DFT results

When Ir2Cu (I4/mcm, #140) is calculated with r2SCAN (remark: doubtful: it includes the strain energy of another functional's geometry), the heat of formation is 0.4 eV/atom.
When SrPbBr4 (P4/nmm) is calculated with MACE-MPA-0+D3(BJ) (machine-learned potential), the heat of formation is -1.7 eV/atom.
We ran SevenNet-l3i5 (machine-learned potential) on ordered AgAsSe1.75S0.25 (R3m, #160) and found that its heat of formation is -0.1 eV/atom.
We ran PET-OMAD-S (machine-learned potential) on K2AgInCl6 (Fm-3m, #225) and found that its heat of formation is -1.4 eV/atom.
We ran rVV10 on Pd3Au2CuSn2 (Pmm2, #25) (remark: doubtful: it includes the strain energy of another functional's geometry) and found that its heat of formation is -0.2 eV/atom.
When PtPdSi2 (Pmn2_1, #31) is calculated with LAK (remark: doubtful: it includes the strain energy of another functional's geometry), the heat of formation is -0.4 eV/atom.
When In3As2Sb (P1, #1) is calculated with PBEsol (remark: doubtful: it relaxed to a cell whose proportions differ from the given one's by over 8%), the heat of formation is -0.1 eV/atom.
When Ge7C (P3m1, #156) is calculated with rSCAN (remark: doubtful: it includes the strain energy of another functional's geometry), the heat of formation is 0.3 eV/atom.
When ordered LuGa0.5Al0.5O3 (Cm, #8) is calculated with r2SCAN, the heat of formation is -3.1 eV/atom.
When NbSi5C6 (P3m1, #156) is calculated with PBE (remark: doubtful: it includes the strain energy of another functional's geometry), the heat of formation is -0.1 eV/atom.
We ran PBE+D3(BJ) on Sb2CO5 (Imm2) and found that its heat of formation is -1.2 eV/atom.
We ran PBEsol on PdNiSi2 (P4mm) and found that its heat of formation is -0.5 eV/atom.